[EV93] rhombohedral double perovskite Ba2BiTaO6: lowest photon energy hν with α ≥ 10 μm⁻¹ = 3.450 eV, R(589 nm) = 17.41 %, refractive index at a wavelength of 589 nm = 2.432, Im(ñ) at 589 nm = 0.000, refractive index at a wavelength of 193 nm = 1.777, Im(ñ) at 193 nm = 1.392
[DFT-LDA] TiMn2Pt (P4/mmm, No. 123), spins 90° spiral: magnetic moment = 0.00 μB/atom
[DFT-LDA] C6H9GaF3NO (P2_1/c, No. 14): theoretical energy gap = 3.63 eV
[HSE06+D3(BJ)] 1T-Sc2CCl2 (P-3m1) (remark: doubtful): harmonic mean of the directional hole effective masses = 0.920 m_e
[SevenNet-0 (machine-learned potential)] SrPd5Ga2 (Immm), +2.4% biaxial strain in the (100) plane: strain energy per atom = 7.613 meV/atom, half-trace of the in-plane stress tensor (compression negative) = 2.630 GPa
[PET-OMat-S (machine-learned potential)] Zr4P (Pm-3m, No. 221): VRH shear modulus G = 41.82 GPa, isotropic Young's modulus in the Voigt–Reuss–Hill (VRH) scheme = 110.2 GPa, elastic constant C11 = 224.4 GPa, elastic constant C12 = 38.60 GPa, elastic constant C44 = 22.87 GPa, Poisson's ratio (Hill) = 0.317
[HSE06 hybrid DFT] Ta2Co (I4/mcm) (remark: doubtful: the average over energy may be far from the value at the Fermi level itself, and can even change the other way): density of electronic states g(E) within roughly 0.2 eV on either side of the Fermi level = 0.586 states/eV per atom
[revTPSS] Sr2Cr2O5 (Pmmm, No. 47), spins ferromagnetic (remark: doubtful): magnetic moment = 0.58 μB/atom
[HSE06 hybrid DFT] MgMnW2O8 (P2, No. 3), spins parallel: maximum spin magnetic moment on a single atom = 4.514 μB
[r2SCAN meta-GGA] Ag4SiCSe6 (Pm, No. 6): mass density = 5.516 g/cc, mean nearest-neighbour distance = 2.216 Å, lattice parameter a = 3.901 Å, lattice constant b = 12.41 Å, unit-cell parameter c = 5.887 Å, β angle of the conventional unit cell = 92.97 °
[DFT-LDA] In4NP2Sb (P3m1, No. 156), P3m1 order with 30% unlike pairs (remark: doubtful: it includes the strain energy of another functional's geometry): ΔE relative to the P3m1 ordered structure (40% unlike pairs) = 1.351 meV/atom
[r2SCAN meta-GGA] SrTaNO2 (Pmc2_1, No. 26), +1% uniaxial strain along [010]: mean atomic volume = 13.4 Å^3/atom
[r2SCAN meta-GGA] In3GaAl2Sb6 (Cm, No. 8), Cm order with 67% unlike pairs: mean atomic volume = 32.1 Å^3/atom
[r2SCAN meta-GGA] Ga4Al2P3As3 (Pm, No. 6) (remark: doubtful): electron effective mass m* = 0.20 m_e
[r2SCAN meta-GGA] Sn3P4 (P-43m, No. 215), on the lattice of Ge3P4: Poisson's ratio (Hill) = 0.294, longitudinal sound speed in the polycrystalline material = 5.153 km/s, v_t (polycrystal) = 2.785 km/s, elastic Debye temperature θ_D = 339.0 K
[optB88-vdW] La2CrCu3P4 (P-4m2): magnetic moment = 0.44 μB/atom
[vdW-DF3-opt1] Ta2Nb2SiC2 (R3m), +2.4% biaxial strain in the (0001) plane: theoretical energy gap = 0.00 eV
[SevenNet-0 (machine-learned potential)] TiIr2 (Cmcm, No. 63) (remark: doubtful: it relaxed to a cell whose proportions differ from the given one's by over 8%): lowest optical-branch frequency at the BZ center (negative for an imaginary mode) = 39.79 cm^-1
[r2SCAN meta-GGA] NpIr2 (R-3m, No. 166): magnetic moment = 0.00 μB/atom
[BLYP] Co3Cu5 (P4mm): magnetic moment = 0.59 μB/atom
[TM] Hf2TiRu (P4/mmm, No. 123): density of electronic states g(E) within roughly 0.2 eV on either side of the Fermi level = 1.266 states/eV per atom, avg. Fermi velocity v_F = 2.919 10⁵ m/s
[SOGGA] Mo4Pd3Pt (Fmm2): mean atomic volume = 14.6 Å^3/atom
[r2SCAN meta-GGA] La2CoPtC (P4/mmm, No. 123), on the lattice of La2CoAuC: density of electronic states g(E) within roughly 0.2 eV on either side of the Fermi level = 0.500 states/eV per atom, VRH shear modulus G = 34.41 GPa, isotropic Young's modulus in the Voigt–Reuss–Hill (VRH) scheme = 92.09 GPa, elastic constant C11 = 158.1 GPa, elastic constant C12 = 66.91 GPa, elastic constant C13 = 34.15 GPa
[GGA-PBEsol] AuCu2Mg (I-4m2, No. 119) (remark: without LO-TO splitting): maximum zone-center phonon frequency (no LO-TO splitting) = 292 cm^-1